1. Sn₅PbSiO₈ (P-4m2), intermediate pair configuration: HSE06 (remark: doubtful: the cells may differ in a second way, such as a distortion that only some of them made, so their differences needn't come from the stated change) pair interaction energy E_int (negative values indicate attraction) 0.044 eV
2. As₁₄Au₂Te₁₉ (P1), pair in the close arrangement: HSE06 (remark: doubtful: it includes the strain energy of another functional's geometry) pair interaction energy E_int (negative values indicate attraction) -0.441 eV